Task: estimate the DFT-PBEsol result for B_C (site 2 of 3) in Si5C3Ge2 (space group No. 8) (11.1% B doping) (remark: doubtful).
Answer: DOS within ~0.4 eV of EF 0.129 states/eV per atom

Q: What does optB88-vdW give for neutral B_i in rutile-type IrO2 (24 atoms/cell)?
A: The DOS within ~0.4 eV of EF is 0.402 states/eV per atom.

Q: What does DFT-PBEsol give for ordered Si0.5Sn0.5 (space group No. 156) (remark: doubtful)?
A: The DOS within ~0.4 eV of EF is 0.153 states/eV per atom.

Q: What does DFT-PBE give for an isolated sheet of ordered SnSe0.5S0.5Te?
A: The DOS within ~0.4 eV of EF is 0.264 states/eV per atom and the mixing enthalpy ΔH_mix with respect to SnSeTe and SnSTe in the same 2D structure is 1.686 meV per atom.

Task: estimate the optB88-vdW result for a neutral Si-on-C antisite in Si7C (space group P-43m) (32-atom cell).
Answer: DOS within ~0.4 eV of EF 0.029 states/eV per atom

Task: estimate the DFT-PBE result for neutral V_Al (site 3 of 5) in TiCuAl4 (space group No. 65) (24 atoms/cell).
Answer: DOS within ~0.4 eV of EF 0.438 states/eV per atom

Q: What does PW91 give for neutral V_C in Hf2CN (space group No. 166) (28 atoms/cell)?
A: The DOS within ~0.4 eV of EF is 0.247 states/eV per atom.

Task: estimate the DFT-PBEsol result for neutral V_N in HfN (space group No. 194) (36 atoms/cell).
Answer: DOS within ~0.4 eV of EF 0.265 states/eV per atom

Q: What does DFT (r2SCAN) give for a neutral Li vacancy (next to 4 Ag and 4 Li) in Li2AgAl (space group F-43m) (32-atom cell)?
A: The DOS within ~0.4 eV of EF is 0.317 states/eV per atom.

Q: What does DFT-PBE give for C_N (next to 6 Ti) in ordered Hf0.25Ti0.75N (space group No. 123) (12.5% C doping)?
A: The DOS within ~0.4 eV of EF is 0.383 states/eV per atom.

Q: What does PW91 give for Na2CuTiS4 (space group No. 187)?
A: The DOS within ~0.4 eV of EF is 0.538 states/eV per atom.

Q: What does DFT (r2SCAN) give for ordered Ba0.5Sr0.5Bi3 (space group No. 123)?
A: The DOS within ~0.4 eV of EF is 0.538 states/eV per atom.

Q: What does DFT-PBE give for Zr3C2 (space group No. 167)?
A: The DOS within ~0.4 eV of EF is 0.603 states/eV per atom.

Q: What does DFT (r2SCAN) give for MoSi3C4 (space group No. 156) (remark: doubtful: the average over energy may be far from the value at the Fermi level itself, and can even change the other way)?
A: The DOS within ~0.4 eV of EF is 0.280 states/eV per atom.

Task: estimate the DFT (r2SCAN) result for As substituting for Si (5-fold site) in SrAuSi3 (space group I4mm) (1 in 15).
Answer: DOS within ~0.4 eV of EF 0.247 states/eV per atom

Q: What does DFT-PBEsol give for Cd substituting for Ag (site 1 of 3) in Ag3Cu3Sn2 (space group Pm) (8.33% Cd)?
A: The DOS within ~0.4 eV of EF is 0.256 states/eV per atom.

Q: What does DFT-PBEsol give for Ru3TiAl2 (space group No. 164)?
A: The DOS within ~0.4 eV of EF is 0.599 states/eV per atom, the Voigt–Reuss–Hill shear modulus is 112.6 GPa, the E_VRH is 289.8 GPa, the highest zone-center phonon frequency of the computed cell is 351.9 cm-1, the direction-averaged ωp is 4.476 eV and the unscreened plasma energy in the basal plane is 4.625 eV.

Task: estimate the r2SCAN+rVV10 result for Co9S8 (space group No. 139).
Answer: DOS within ~0.4 eV of EF 0.433 states/eV per atom

Task: estimate the DFT (LDA) result for As substituting for Ge in orthorhombic NiGe (space group Pnma) (1 in 16).
Answer: DOS within ~0.4 eV of EF 0.370 states/eV per atom

Task: estimate the DFT-PBEsol result for Ca2Au2Pb (space group No. 127).
Answer: DOS within ~0.4 eV of EF 0.456 states/eV per atom

Q: What does DFT (LDA) give for Sb_Te in CoNiTe2 (space group No. 164) (16.7% Sb doping)?
A: The DOS within ~0.4 eV of EF is 0.821 states/eV per atom.

Q: What does DFT-PBEsol give for ordered Ga1.5Al0.5NP (space group No. 156)?
A: The DOS within ~0.4 eV of EF is 0.077 states/eV per atom.

Task: estimate the DFT (LDA) result for ordered Sn0.75Ge1.25SiC (space group No. 8).
Answer: DOS within ~0.4 eV of EF 0.292 states/eV per atom

Q: What does DFT (LDA) give for Cu substituting for Fe (next to 8 Co and 4 Pt) in Fe2Co3Pt3 (space group P-4m2) (25% Cu)?
A: The DOS within ~0.4 eV of EF is 1.167 states/eV per atom, the spin polarization near EF is -32.00 %, the net spin magnetization integrated over the cell is 19.51 μ_B and the maximum atom-resolved spin moment is 2.772 μ_B.

Q: What does DFT (LDA) give for In substituting for Si (next to 4 Co, 2 Ni and 3 Ti) in Ti3Co2NiSi3 (space group Amm2) (16.7% In)?
A: The DOS within ~0.4 eV of EF is 0.694 states/eV per atom.

Q: What does optB88-vdW give for neutral Hf_i in ordered Hf0.5Ti0.5Si (space group No. 11) (32 atoms/cell)?
A: The DOS within ~0.4 eV of EF is 0.393 states/eV per atom.

Task: estimate the DFT-PBE result for AuCoNi2Sn4 (space group No. 10).
Answer: DOS within ~0.4 eV of EF 0.518 states/eV per atom

Task: estimate the DFT (LDA) result for S_N in Ti3CN2 (space group No. 164) (sublattice concentration 1/8).
Answer: DOS within ~0.4 eV of EF 0.385 states/eV per atom

Task: estimate the DFT (r2SCAN) result for TaAsP (space group C2/m).
Answer: DOS within ~0.4 eV of EF 0.115 states/eV per atom

Task: estimate the DFT (r2SCAN) result for Au substituting for Ir (site 2 of 2) in VIr3 (space group I4/mmm) (1 in 24).
Answer: DOS within ~0.4 eV of EF 0.718 states/eV per atom

Q: What does SCAN give for Ge substituting for Bi in Sr4Bi3 (space group I-43d) (16.7% Ge) (remark: doubtful)?
A: The DOS within ~0.4 eV of EF is 0.653 states/eV per atom.

Q: What does PBE+D3(BJ) give for Br_S (next to 3 Nb) in NbSnS4 (space group No. 164) (sublattice concentration 1/16)?
A: The DOS within ~0.4 eV of EF is 0.312 states/eV per atom.